{"compound": "methyl-terminated amorphous SiO2 with residual OH (2.8 Si-CH3 and 1.4 OH per nm²), a model of SiOCH", "system": "reaction O-H* + benzaldehyde → O-(benzaldehyde·H)*, lateral cell area 1.45 nm², under 10 Pa of gas", "method": "transition-state theory on optB88-vdW//r²SCAN+rVV10", "remark": "r2SCAN+rVV10 missed its lab check on sticking probabilities; a lower, reacted state exists; one patch of a glass that a learned potential made; the slab may have a lower form", "Arrhenius activation energy for reaction from the adsorbed state (250 °C) [eV]": 1.47, "decadic logarithm of the rate coefficient in s⁻¹ for reaction out of the adsorbed state at 250 °C": -2.0, "log10 of the reverse rate constant in s⁻¹ at 250 °C": 2.8, "log10 of the forward turnover frequency in s⁻¹ at 250 °C, neglecting the reverse reaction": -6.6}